crystal  space group  case  functional  remark  result
CaZn2O3  P3m1  P = 12 GPa  GGA-PBEsol  doubtful  mean electronic relative permittivity 4.491; long-wavelength refractive index (mean over directions) 2.119
Rh4Ni2In2BC  I4/mmm  -  rMGGAC  -  density of states within about 0.2 eV of the Fermi level 0.469 states/eV per atom